First-principles data

With DFT-LDA, we obtain for K2Be2AsSb in P-6m2 (remark: doubtful) an elastic constant C44 of 22.69 GPa, a Poisson's ratio (Hill average) of 0.206, a longitudinal speed of sound in a polycrystal of 5.020 km/s, a transverse speed of sound in a polycrystal of 3.053 km/s and an elastic Debye temperature of 351.7 K.
With WC, we obtain for Al in No. 225 an elastic constant C44 of 35.70 GPa. Experiment gives Al (Fm-3m) a C44 of 28.3 GPa (fcc, single crystal).
Calculations on LuYbAl2O6 in P-3m1 with MACE-MPA-0 (machine-learned potential) yield an elastic constant C44 of 80.45 GPa.
With GGA-PBE, we obtain for B1 HfN an elastic constant C44 of 120.7 GPa, a Poisson's ratio (Hill average) of 0.254, a longitudinal speed of sound in a polycrystal of 5.948 km/s, a transverse speed of sound in a polycrystal of 3.416 km/s and an elastic Debye temperature of 498.3 K. Experiment gives it a C44 of 150 GPa (rock salt), a Poisson's ratio of 0.25 (cubic) and a Debye temperature of 421 K (calorimetric).
With PET-OMat-S (machine-learned potential), we obtain for Ba2AsVO6 in P4/mmm an elastic constant C44 of 95.98 GPa.
With PET-OMAD-S (machine-learned potential), we obtain for WZ InP an elastic constant C44 of 26.20 GPa.
Calculations on indium gallium aluminum arsenide (InGaAlAs₃) in No. 156 with PET-MAD-S 1.6 (machine-learned potential) yield an elastic constant C44 of 29.58 GPa, a Poisson's ratio (Hill average) of 0.271, a Vickers hardness (empirical estimate) of 5.041 GPa, a longitudinal speed of sound in a polycrystal of 4.661 km/s, a transverse speed of sound in a polycrystal of 2.613 km/s and an elastic Debye temperature of 297.3 K.
Calculations on Ti₂RuCu intermetallic in No. 123 with MACE-MPA-0 (machine-learned potential) yield an elastic constant C44 of 63.86 GPa, a Poisson's ratio (Hill average) of 0.329, a longitudinal speed of sound in a polycrystal of 5.390 km/s, a transverse speed of sound in a polycrystal of 2.720 km/s and an elastic Debye temperature of 372.9 K.
Calculations on bcc Mo with r²SCAN yield an elastic constant C44 of 103.5 GPa, a Poisson's ratio (Hill average) of 0.303, a longitudinal speed of sound in a polycrystal of 6.577 km/s, a transverse speed of sound in a polycrystal of 3.496 km/s and an elastic Debye temperature of 464.4 K. Measurements on Mo (Im-3m) find a C44 of 109.2 GPa (bcc, 298 K), a Poisson's ratio of 0.293 (fiber), a longitudinal speed of sound of 6370 m/s (bcc, 298 K), a transverse speed of sound of 3.4 km/s (293 K) and a Debye temperature of 380 K (bcc, 298 K).
Calculations on Al₃P₂Sb in No. 156 (constrained to the Ga₃P₂Sb lattice) with PET-OMAD-S+D3(BJ) (machine-learned potential) yield an elastic constant C44 of 30.86 GPa, a Poisson's ratio (Hill average) of 0.319, a longitudinal speed of sound in a polycrystal of 6.065 km/s, a transverse speed of sound in a polycrystal of 3.128 km/s and an elastic Debye temperature of 372.4 K.
Calculations on barium silicide (Ba₃Si₂) in No. 96 with PET-OMAD-S (machine-learned potential) yield an elastic constant C44 of 20.61 GPa, a Poisson's ratio (Hill average) of 0.277, a longitudinal speed of sound in a polycrystal of 3.315 km/s, a transverse speed of sound in a polycrystal of 1.841 km/s and an elastic Debye temperature of 192.4 K.
With MACE-MPA-0+D3(BJ) (machine-learned potential), we obtain for In₄SSe₂Te in No. 156 an elastic constant C44 of 5.18 GPa and a Poisson's ratio (Hill average) of 0.313.
With PET-MAD-S 1.6 (machine-learned potential), we obtain for indium gallium aluminum phosphide (InGaAlP₃) in No. 156 an elastic constant C44 of 35.85 GPa, a Poisson's ratio (Hill average) of 0.266, a Vickers hardness (empirical estimate) of 6.152 GPa, a longitudinal speed of sound in a polycrystal of 5.792 km/s, a transverse speed of sound in a polycrystal of 3.269 km/s and an elastic Debye temperature of 385.8 K.
Calculations on Hg₃SeTe₂ in No. 156 with GGA-PBE (remark: doubtful) yield an elastic constant C44 of 11.38 GPa, a Poisson's ratio (Hill average) of 0.350, a longitudinal speed of sound in a polycrystal of 2.650 km/s, a transverse speed of sound in a polycrystal of 1.272 km/s and an elastic Debye temperature of 130.3 K.
Calculations on Pt₂RhCu₉ intermetallic in No. 123 with MACE-MPA-0 (machine-learned potential) yield an elastic constant C44 of 90.26 GPa.
Calculations on wurtzite BeSe with GFN1-xTB (tight binding) yield an elastic constant C44 of 58.88 GPa.